First-principles data

Crystal	System	Theory	Remark	Result
Si–N bond-breaking reaction between OH⁻ and SiF₂-NH in the Si3N4 model ring SiF₂NH(SiH₂NH) under aqueous conditions	3 further explicit waters, etchant at 1 mol/L, an alternative to the lowest path found, associative path	ωB97M-V/C-PCM//B3LYP-D4	this method missed its lab check; ωB97M-V's Si-N barriers are far below those from measured etch rates	Gibbs energy barrier at 25 °C (largest rise from the reactants or any minimum reached first) 37.9 kJ/mol
Al–P bond cleavage in Al(OH)₂(H₂O)-PH₂ (a cluster model of AlP) by HCl in aqueous solution	3 further explicit waters, etchant at 1 mol/L, its parts already together, a path on which the metal first binds the new group	ωB97M-V/SMD//B3LYP-D4	this method missed its lab check; includes the metal's uptake of water; the metal may hold too few waters	electronic energy of the product complex relative to the separated reactants -146.3 kJ/mol
bare Ta(110)	ordered monolayer of the phosphonic acid C7H9O3P (R-PO(OH)2 → RPO3H* + ½ H2, R = benzyl), 3.72 molecules per nm², 2 per cell	rev-vdW-DF2	this kind of calculation missed its lab check; such changes were mostly too negative	change in work function on coating -2.21 eV
extra indium atom in amorphous SiOₓ where x = 1.75	charge +3, Fermi level at mid-gap, mean over cells' lowest sites	PBEsol on r²SCAN geometries	not checked against measurements; the glass is a bond-switching model	solution energy (against bulk In) 5.77 eV; solution energy (against a free In atom) 3.05 eV